Simulation summary

compound & symmetry & experiment & theory & calculated band gap Eg [eV] \\
\hline
calcium cadmium selenide CaCd2Se3 & Imm2 & - & HSE06 & 2.4 \\
diamond cubic Si & Fd-3m & band gap = 1.12 eV (diamond structure) & DD-r²SCANH & 1.1 \\
calcium tin oxide Ca6SnO8 & Fm-3m & - & HSE06 & 4.9 \\
Y4PtCu3 intermetallic & Pmm2 & - & r2SCAN & 0.0 \\